* NaAlZrO4 [I-4]: DFT-PBEsol elastic Debye temperature 338.8 K
* InHgBi2As2 [Pm]: DFT-PBEsol elastic Debye temperature 137.7 K
* magnesium indium telluride [P-42m]: DFT-PBEsol elastic Debye temperature 163.8 K
* Hg2SiGeP4 [I-4]: DFT-PBEsol elastic Debye temperature 309.8 K
* Hf2TaAlC4 [Pmmm]: DFT-PBEsol elastic Debye temperature 582.2 K
* CsLiZrF6 [P312]: DFT-PBEsol elastic Debye temperature 214.8 K
* LiLaSTe [P3m1]: DFT-PBEsol elastic Debye temperature 195.1 K
* In2B3P5 [Imm2]: DFT-PBEsol elastic Debye temperature 472.8 K